With RPBE//rev-vdW-DF2, we obtain for *AlHF2 → *AlHF + *F over Ir(111) (remark: a bond is so stretched that an adsorbate may be little more than its pieces; no saddle was found on the path) an energy of the proposed path's top above the adsorbed reactant of 1.11 eV. With harmonic transition-state theory on rev-vdW-DF2, we obtain for the reaction CH3CHCH* → CH3CCH* + H* on Rh(100) (remark: this method missed its lab check on barriers) a log10 of the forward rate constant in s⁻¹ (200 °C) of 12.9, a log10 of the forward rate constant in s⁻¹ (300 °C) of 12.9, a log10 of the forward rate constant in s⁻¹ (400 °C) of 13.0 and a log10 of the backward rate constant in s⁻¹ (300 °C, per site at unit coverages) of 5.5. With r2SCAN+rVV10, we obtain for an m-Hf0.5Zr0.5O2 (-111) slab in vacuum (P21/c, 6 cation layers) (alternating Hf and Zr planes, bare slab, 2 Nd replacing Hf plus 1 O vacancy per 44 Å² in-plane cell, dopants in the topmost cation layer) (remark: not checked against measurements) a solution energy (taking up hexagonal Nd2O3 and giving off monoclinic HfO2) of -0.469 eV per Nd and a change on doping in the vacuum-level step (face near the dopants minus far face) of -1.36 eV. With HSE06 on r2SCAN geometries, we obtain for ZnTe (F-43m) with Na on 6.25% of the Zn sites (1.1×10²¹ cm⁻³) (periodic array of neutral dopants, at the undoped r2SCAN+rVV10 lattice, no spin-orbit coupling) (remark: not checked against measurements) a shift of the valence band edge on doping (aligned at the host's cores) of 0.110 eV, a spectral weight kept by the valence band edge of 94 %, a share of the valence band edge on Na of 0.1 %, a shift of the conduction band edge on doping (aligned at the host's cores) of 0.139 eV, a spectral weight kept by the conduction band edge of 89 % and a share of the conduction band edge on Na of 0.1 %.